Calculated properties

Within ωB97X-D3(BJ), the gas-phase ligand exchange MoO2(acac)2 + Zn(C2H5)2 → MoO2(C2H5)(acac) + Zn(C2H5)(acac) (acac: acetylacetonate) is found to have a Mo-C distance (new bond, first product) of 2.13 Å, a Mayer bond order of the first product's new molybdenum–carbon bond of 1.04, a Hirshfeld partial charge on the Mo atom of the first product of 0.90 e, a Zn-O distance (new bond, second product) of 1.95 Å, a Mayer bond order of the second product's new zinc–oxygen bond of 1.01 and a partial atomic charge of zinc in the second product (Hirshfeld method) of 0.51 e.